Computed values

rev-vdW-DF2 run on MoVS2Se2 (P-6m2), neutral V-on-Mo antisite, 24-atom cell, from the pure elements finished: formation energy E_f = 0.1 eV
PET-OMAD-S (machine-learned potential) run on GaSc2YN4 (R3m, No. 160), neutral Y_Ga center (site 2 of 2), 48-atom cell, μi = μi(pure element) finished: formation energy E_f = -2.8 eV
BEEF-vdW run on IrYGe (Pnma, No. 62), neutral V_Ge center, 24-atom cell, μi = μi(pure element) (remark: doubtful: it includes the strain energy of another functional's geometry) finished: formation energy E_f = 2.6 eV
vdW-DF-C09 run on PtZrS3Te (P3m1, No. 156), neutral V_Te center, 24-atom cell, μi = μi(pure element) (remark: doubtful: it includes the strain energy of another functional's geometry) finished: formation energy E_f = 2.0 eV